- amorphous TiSi with one Ti atom replaced by Bi, averaged over sites: r2SCAN (remark: not checked against measurements; a learned potential made the glass; some hops differ from the host atom's; sites were chosen for an easy hop of the host's atom) binding energy to a neighbouring Ti vacancy (positive if they attract) 0.17 eV